Computed values

| Compound | Space group | Case | Theory | Remark | Result | experimental value |
|---|---|---|---|---|---|---|
| MnGaGe | P4/nmm | biaxially strained by +2% in the (001) plane, cell otherwise fixed | SOGGA | - | DOS within ~0.2 eV of EF 0.737 states/eV per atom; spin polarization around the Fermi energy -46.54 %; maximum atom-resolved spin moment 1.810 μB | unstrained MnGaGe (Cu2Sb type, P4/nmm): ordered moment = 1.66 μB (for Mn, M(I) site) |
| MnFePt3Ni3 | C2/m | - | HSE06 | - | DOS within ~0.2 eV of EF 0.261 states/eV per atom; spin polarization around the Fermi energy -20.06 %; arithmetic mean of the Voigt and Reuss shear moduli 64.44 GPa; Hill-averaged Young's modulus 171.3 GPa; maximum atom-resolved spin moment 4.257 μB; VRH Poisson's ratio 0.329 | - |
| CoFe | Pmma | - | HSE12 | not the ground state | DOS within ~0.2 eV of EF 0.291 states/eV per atom; spin polarization around the Fermi energy -31.55 %; maximum atom-resolved spin moment 3.101 μB | CoFe (Pm-3m): ordered moment = 2.9 μB (for Fe) |
| FeNiSi | P63/mmc | - | LDA | - | DOS within ~0.2 eV of EF 1.086 states/eV per atom; spin polarization around the Fermi energy -47.54 %; maximum atom-resolved spin moment 1.265 μB | - |